{"formula": "Ru(0001) on La2SiO5(−101) (X1 oxyorthosilicate structure)", "xc": "r2SCAN+rVV10 with HSE06 band edges", "electron barrier [eV]": 2.80}
{"formula": "NbSi₃/a-ZrO₂", "xc": "DFT-r2SCAN", "remark": "a learned potential made the glass; this method failed a lab check: effective work function on HfO₂", "effective work function [eV]": 3.904}
{"formula": "R-3m KBiS2(10-14) on P63/mmc WSe2(0001)", "xc": "r2SCAN+rVV10 with HSE06 band edges", "valence offset (film less substrate) [eV]": -0.10}
{"formula": "Pa-3 PdAs2(100) on P4/nmm NdSF(001)", "xc": "r2SCAN+rVV10", "shortest distance across [Å]": 2.59, "interface dipole [eV]": -0.05}
{"formula": "GdGaO₃(001) (Pnma)/BP(110) (F4̄3m)", "xc": "r2SCAN+rVV10 with HSE06 band edges", "remark": "4f levels left out", "valence offset (film less substrate) [eV]": -3.54, "conduction offset (film less substrate) [eV]": 0.33}
{"formula": "interface between ZrRh₃ and Ge(110)", "xc": "DFT-r2SCAN", "interface energy [J/m²]": -0.09}
{"formula": "W(110) (Pm3̄n) deposited on Ca₂GeO₄(100) (Pnma)", "xc": "r2SCAN+rVV10 with HSE06 band edges", "remark": "this method failed a lab check: a barrier's change between two metals on one substrate", "electron barrier [eV]": 1.44, "hole barrier [eV]": 4.01}
{"formula": "Pm-3m MgAg(111) on Fd-3m Ti2C(111)", "xc": "r2SCAN+rVV10", "work of separation [J/m²]": 2.92, "shortest distance across [Å]": 2.68, "contact potential [eV]": -0.87}